Simulation summary

crystal, symmetry, case, functional, remark, result
Mg2Fe3P, R-3m, "neutral P vacancy, 24-atom cell", PBEsol+DMFT, not the ground state, maximum long-time d-shell magnetic moment in the paramagnetic phase 1.825 μ_B; maximum short-time (τ = 0) d-shell moment 2.331 μ_B
BaCa₄Zn(110) slab, P4/mmm, film thickness 10.8 Å, r2SCAN+SOC, -, work function φ 2.65 eV
ZrNi₆Si₆, P6/mmm, -, LAK, "doubtful: the average over energy may be far from the value at the Fermi level itself, and can even change the other way", density of states N(E) averaged over approximately EF ± 0.4 eV 0.532 states/eV per atom
SrMgZn, -, "(001) film, about 8 Å thick (on the ordered crystal's own axes), with Ca for the outermost Sr", optPBE-vdW, -, theoretical band gap Eg 0.00 eV
FrHPo, Amm2, "S substituting for Po, 1 in 12", DFT-r2SCAN, -, substitution energy E_sub 0.26 eV
In4Al4P3As5, Cm, "neutral In-on-Al antisite (next to 4 As), 32-atom cell, from the pure elements", DFT-HSE06, -, ΔEf 0.74 eV
In₆Se₅S, P3m1, "Cl_S defect, 1 of 4 replaced", RS-DDH, -, theoretical electronic gap between occupied and empty levels 0.000 eV
Mg₄IrPtIn₂(112̄0) slab, P6̄m2, film thickness 9.2 Å, DFT-PBEsol, -, work function φ 4.23 eV